Calculated properties

Calculations on the gas-phase protolysis Pt(CH3O)(CH3)2Cp + CH3OH → Pt(CH3O)2(CH3)Cp + CH4 with transition-state theory with Eckart tunneling on PBE0-D3(BJ)//ωB97X-D3(BJ) (remark: the same calculation in ωB97M-V missed its lab check on rates; part of the path wasn't followed, so the barrier may be higher) yield a log10 of the rate constant in cm³ molecule⁻¹ s⁻¹ (100 °C, high-pressure limit) of -35.3, a log10 of the rate constant in cm³ molecule⁻¹ s⁻¹ (200 °C, high-pressure limit) of -30.9, a log10 of the rate constant in cm³ molecule⁻¹ s⁻¹ (300 °C, high-pressure limit) of -28.1 and a log10 of the rate constant in cm³ molecule⁻¹ s⁻¹ (400 °C, high-pressure limit) of -26.0. Calculations on the gas-phase oxidative addition WCp2 + CH4 → WH(CH3)Cp2 with transition-state theory with Eckart tunneling on ωB97M-V//ωB97X-D3(BJ) (remark: this method missed its lab check on rates; needs a change of spin, so may be far slower; may be far slower at low pressure; a path in another spin may be far faster; strong spin-orbit coupling is left out) yield a log10 of the rate constant in cm³ molecule⁻¹ s⁻¹ (100 °C, triplet path, high-pressure limit) of -36.3, a log10 of the rate constant in cm³ molecule⁻¹ s⁻¹ (200 °C, triplet path, high-pressure limit) of -31.2, a log10 of the rate constant in cm³ molecule⁻¹ s⁻¹ (300 °C, triplet path, high-pressure limit) of -27.7 and a log10 of the rate constant in cm³ molecule⁻¹ s⁻¹ (400 °C, triplet path, high-pressure limit) of -25.3. With transition-state theory with Eckart tunneling on PW6B95-D3(BJ)//ωB97X-D3(BJ), we obtain for the gas-phase silylation Ti(N(CH3)2)2Cl2 + Si2H6 → Ti(N(CH3)2)(SiH3)Cl2 + SiH3N(CH3)2 (remark: not checked against measurements) a log10 of the rate constant in cm³ molecule⁻¹ s⁻¹ (100 °C, high-pressure limit) of -29.2, a log10 of the rate constant in cm³ molecule⁻¹ s⁻¹ (200 °C, high-pressure limit) of -26.5, a log10 of the rate constant in cm³ molecule⁻¹ s⁻¹ (300 °C, high-pressure limit) of -24.7 and a log10 of the rate constant in cm³ molecule⁻¹ s⁻¹ (400 °C, high-pressure limit) of -23.4. Calculations on gas-phase ligand exchange between SiF4 and TiCl4 to form SiClF3 and TiCl3F with transition-state theory with Eckart tunneling on ωB97M-V//ωB97X-D3(BJ) (remark: not checked against measurements) yield a log10 of the rate constant in cm³ molecule⁻¹ s⁻¹ (100 °C, high-pressure limit) of -26.8, a log10 of the rate constant in cm³ molecule⁻¹ s⁻¹ (200 °C, high-pressure limit) of -24.1, a log10 of the rate constant in cm³ molecule⁻¹ s⁻¹ (300 °C, high-pressure limit) of -22.3 and a log10 of the rate constant in cm³ molecule⁻¹ s⁻¹ (400 °C, high-pressure limit) of -21.0.